Computed values

[ωB97M-V/SMD//B3LYP-D4] InP cluster model In(OH)2(H2O)-PH2 at the intermediate stage of aqueous H3O⁺ acid hydrolysis of its In-P bond, no further explicit waters, etchant at 1 mol/L, hydrolysis; at this point: with the bond whole and no new group other than water on the metal: Wiberg bond order (WBO) of the indium–phosphorus bond to the leaving group = 0.57, partial charge on the central In from IAO population analysis = 1.52 e, charge of the departing P atom in the intrinsic atomic orbital basis = 0.23 e